DFT results

orthorhombic lanthanum titanium trioxide; r2SCAN+U; B0 168 GPa